{"formula": "rutile SnO2", "sg": "P42/mnm", "case": "at 6 GPa", "xc": "PET-OMAD-S (machine-learned potential)", "enthalpy relative to the P6222 phase [meV per atom]": -820.5}
{"formula": "SiO₂", "sg": "P3₁21, No. 152", "case": "under 5 GPa pressure", "xc": "PET-OMAD-S+D3(BJ) (machine-learned potential)", "enthalpy relative to the P6222 phase [meV per atom]": -75.00}
{"formula": "alpha-cristobalite-type CO₂", "case": "under 9 GPa pressure", "xc": "DFT-LDA", "enthalpy relative to the P6222 phase [meV per atom]": -282.9}
{"formula": "GeO₂", "sg": "P4₁2₁2, No. 92", "case": "under 6 GPa pressure", "xc": "PW91", "enthalpy relative to the P6222 phase [meV per atom]": -161.8}